Calculated properties

DFT-PBEsol predicts that ZrPd2Zn2 (space group P4/mbm) has an enthalpy of formation of -0.51 eV/atom.
DFT-PBEsol predicts that a two-dimensional crystal of BaBi2O4 (space group R-3m) (thickness of 3 layers) has an ionisation energy of 4.42 eV.
DFT (LDA) gives the (11-20) surface of Ti2CSb (space group P63/mmc) (8.0 Å film) (remark: doubtful) a density of electronic states g(E) within roughly 0.2 eV on either side of the Fermi level of 0.621 states/eV per atom.
optB88-vdW predicts that U3Pd2PtIn3 (space group P-6) (remark: doubtful: it includes the strain energy of another functional's geometry) has an E_mix (ref. UPdIn and UPtIn, both P-62m) of -17.14 meV per atom.
DFT-PBEsol gives Si replacing Sn (Si_Sn) (next to 4 Ge) in SnGe (space group R-3m) (site fraction 1/16) a density of electronic states g(E) within roughly 0.4 eV on either side of the Fermi level of 0.137 states/eV per atom.
DFT-HSE06 gives W2Al5 (space group P4/mbm) a calculated electronic band gap of 0.00 eV.
BEEF-vdW gives a (100)-oriented Mn2Ga5 surface (space group P4/mbm) (4.3 Å thick film) a vacuum work function of 4.32 eV.
DFT-PBEsol gives MgZrPtAg (space group F-43m) (remark: without LO-TO splitting) a maximum zone-center phonon frequency (no LO-TO splitting) of 257 cm^-1.
optB86b-vdW predicts that a two-dimensional crystal of BiTeSe4 (space group P2/m) (thickness of 2 layers) has a vacuum work function of 5.79 eV.
DFT-PBEsol gives a (11-20)-oriented LuCuZnAs2 surface (space group P3m1) (8.1 Å thick film) a calculated electronic band gap of 0.51 eV.
r²SCAN+SOC predicts that a (100)-oriented Au2AgIn surface (space group I-4m2) (6.1 Å thick film) has a density of electronic states g(E) within roughly 0.2 eV on either side of the Fermi level of 0.371 states/eV per atom.
PET-OMat-S (machine-learned potential) gives AuAg4In (space group C2/m) an enthalpy of formation of -0.08 eV/atom.
DFT-PBEsol predicts that a neutral C vacancy defect (v_C) (site 3 of 4) in ZrTa5C6 (space group P2/m) (periodic cell with 24 atoms) has a density of electronic states g(E) within roughly 0.4 eV on either side of the Fermi level of 0.328 states/eV per atom.
DFT-HSE06 predicts that a (101)-oriented AuCu surface (space group I41/amd) (10.3 Å thick film) has a calculated electronic band gap of 0.00 eV.
DFT-HSE06 predicts that KGeO6I (space group P312) has a calculated E_g (direct) of 4.900 eV.
DFT-PBEsol gives Mg replacing Nb (Mg_Nb) in Nb2C (space group P-3m1) (site fraction 1/18) a ΔE_sub of 1.90 eV.
DFT-r2SCAN predicts that YMnAu4 (space group P4/mmm) has an enthalpy of formation of -0.58 eV/atom.
DFT-r2SCAN gives a (10-10)-oriented Ba2Pt4InSn surface (space group P-3m1) (12.0 Å thick film) an average nearest-neighbor distance ⟨d_NN⟩ of 2.800 angstrom, a height difference between the highest and lowest nuclei in the film of 10.37 angstrom and a shortest interatomic contact of 2.616 angstrom.
DFT-HSE06 predicts that a (010)-oriented TaWMo2 surface (space group Immm) (9.0 Å thick film) (remark: doubtful: it includes the strain energy of another functional's geometry) has a γ_surf of 3.26 J/m2.
DFT-HSE06 predicts that Y2Ir3PdGa4 (space group C222) has a density of electronic states g(E) within roughly 0.4 eV on either side of the Fermi level of 0.431 states/eV per atom.
DFT-r2SCAN predicts that a (001)-oriented Rh2In9 surface (space group P21/c) (9.7 Å thick film) has a vacuum work function of 4.17 eV.
mBEEF predicts that 2H-NbTe2 (space group P63/mmc) has a density of electronic states g(E) within roughly 0.4 eV on either side of the Fermi level of 0.743 states/eV per atom.
MACE-MPA-0 (machine-learned potential) predicts that a (110)-oriented CsBaIrH6 surface (space group F-43m) (5.8 Å thick film) has a γ_surf of 0.21 J/m2.
r²SCAN+SOC predicts that a (101)-oriented Ca2Pd3 surface (space group P4/mbm) (10.7 Å thick film) (remark: doubtful: it includes the strain energy of another functional's geometry) has a γ_surf of 0.97 J/m2.